DFT results

formula	case	theory	remark	result
V_As+N near the interface of Al2O3 and Ga-terminated GaAs(001)	interface 1 (cation-terminated upper (001) face of GaAs under Al2O3), 1.7 Å into GaAs	TASK	one site in one model; the same calculation in HSE06 missed its lab check	(0/-1) charge transition level above the VBM of GaAs 1.06 eV
HCl/IrO2(110) adsorption system with a bare substrate	coverage 0.83 per nm², reacted: split into Cl (on Ir) and H (on O), 1 Cl-H bond opened	r²SCAN+rVV10	the thin slab distorts	Σq_Bader over the original adsorbate atoms 0.15 e; change in surface work function due to the adsorbate 0.11 eV